Simulation summary

When Sr2LaPt4Ga3 (#115) is calculated with r2SCAN meta-GGA, the imaginary part of the interband dielectric function at 0.5 eV is 61, the imaginary part of the interband dielectric function at 0.75 eV is 42, the imaginary part of the interband dielectric function at 1 eV is 25, the imaginary part of the interband dielectric function at 1.25 eV is 23, the imaginary part of the interband dielectric function at 1.5 eV is 23 and the imaginary part of the interband dielectric function at 2 eV is 13.

We ran r2SCAN meta-GGA on Mg3Ga4Ge2 (P-62m) and found that its imaginary part of the interband dielectric function at 3 eV is 23 and its imaginary part of the interband dielectric function at 5 eV is 4.3.

When SrCa2Ni (Cmcm) is calculated with r2SCAN+rVV10, the imaginary part of the interband dielectric function at 0.5 eV is 68, the imaginary part of the interband dielectric function at 0.75 eV is 49, the imaginary part of the interband dielectric function at 1 eV is 30, the imaginary part of the interband dielectric function at 1.25 eV is 19, the imaginary part of the interband dielectric function at 1.5 eV is 17 and the imaginary part of the interband dielectric function at 2 eV is 12.

When Sr2RhIr3Ga4 (#115) is calculated with r2SCAN meta-GGA, the imaginary part of the interband dielectric function at 3 eV is 11 and the imaginary part of the interband dielectric function at 5 eV is 5.0.

When La4RhTe2Se (P2/m) is calculated with r2SCAN+rVV10, the imaginary part of the interband dielectric function at 0.5 eV is 35, the imaginary part of the interband dielectric function at 0.75 eV is 17, the imaginary part of the interband dielectric function at 1 eV is 8.4, the imaginary part of the interband dielectric function at 1.25 eV is 5.6, the imaginary part of the interband dielectric function at 1.5 eV is 6.1 and the imaginary part of the interband dielectric function at 2 eV is 6.3.

We ran r2SCAN meta-GGA on Sr2CuAsN (#11) and found that its imaginary part of the interband dielectric function at 3 eV is 5.3 and its imaginary part of the interband dielectric function at 5 eV is 5.5.

We ran r2SCAN meta-GGA on Ag3GeF6 (#58) and found that its imaginary part of the interband dielectric function at 3 eV is 3.3 and its imaginary part of the interband dielectric function at 5 eV is 1.3.

When SrAg2Zn4 (#139) is calculated with r2SCAN meta-GGA, the imaginary part of the interband dielectric function at 0.5 eV is 81, the imaginary part of the interband dielectric function at 0.75 eV is 47, the imaginary part of the interband dielectric function at 1 eV is 34, the imaginary part of the interband dielectric function at 1.25 eV is 31, the imaginary part of the interband dielectric function at 1.5 eV is 18 and the imaginary part of the interband dielectric function at 2 eV is 14.

We ran r2SCAN meta-GGA on BaZn12 (#139) and found that its imaginary part of the interband dielectric function at 3 eV is 10 and its imaginary part of the interband dielectric function at 5 eV is 3.0.

We ran r2SCAN meta-GGA on Sc3Zr3TaN8 (#166) and found that its imaginary part of the interband dielectric function at 0.5 eV is 3.7, its imaginary part of the interband dielectric function at 0.75 eV is 1.1, its imaginary part of the interband dielectric function at 1 eV is 1.4, its imaginary part of the interband dielectric function at 1.25 eV is 4.1, its imaginary part of the interband dielectric function at 1.5 eV is 1.7 and its imaginary part of the interband dielectric function at 2 eV is 0.61.

We ran r2SCAN meta-GGA on HfFePt2 (#123) and found that its imaginary part of the interband dielectric function at 0.5 eV is 14, its imaginary part of the interband dielectric function at 0.75 eV is 17, its imaginary part of the interband dielectric function at 1 eV is 20, its imaginary part of the interband dielectric function at 1.25 eV is 23, its imaginary part of the interband dielectric function at 1.5 eV is 27 and its imaginary part of the interband dielectric function at 2 eV is 30.

When Hf2Rh5Au (#55) is calculated with r2SCAN meta-GGA, the imaginary part of the interband dielectric function at 0.5 eV is 52, the imaginary part of the interband dielectric function at 0.75 eV is 48, the imaginary part of the interband dielectric function at 1 eV is 37, the imaginary part of the interband dielectric function at 1.25 eV is 31, the imaginary part of the interband dielectric function at 1.5 eV is 24 and the imaginary part of the interband dielectric function at 2 eV is 15.